First-principles data

Crystal & Symmetry & Theory & Remark & Absolute value of the spin polarization at E$_F$ [%] \\
\hline
orthorhombic LaGe & Pnma, orthorhombic & r²SCAN+rVV10 & the magnetic order is undecided & 25 \\
Sc3FeC4 & Immm & r2SCAN & - & 0.0 \\